Simulation summary

Crystal; Case; Method; Remark; Result
clean C54-TiSi2(001); "surface Ti atom (bonded to 8 Si, and to N of the adsorbate; 0.2 Å above the adsorbate-free surface's top heavy atom; one of 2 alike) beside intact adsorbed ZrCp(NMe2)3, adsorbed at an areal density of 0.64/nm²"; r2SCAN on r2SCAN+rVV10 geometries; "the thin slab distorts; the surface is metastable, as it has a lower form; at best metastable, as a reacted form is lower"; "Bader charge of Ti (ground state) 1.36 e; Bader charge of Ti (with the core hole, counting its charge) 0.96 e; range of the initial-state Ti 2p3/2 shifts over the like atoms (highest less lowest) 0.06 eV"
bare TiN(100); "surface Ti atom (bonded to 5 N, and to Cl of the adsorbate; level with the adsorbate-free surface's top heavy atom) beside reacted SiH3Cl (split into SiH3 (on N and Ti) and Cl (on Ti)), coverage 0.86 per nm²"; r2SCAN on r2SCAN+rVV10 geometries; other products may be lower; "Bader charge of Ti (ground state) 1.87 e; Bader charge of Ti (with the core hole, counting its charge) 1.49 e"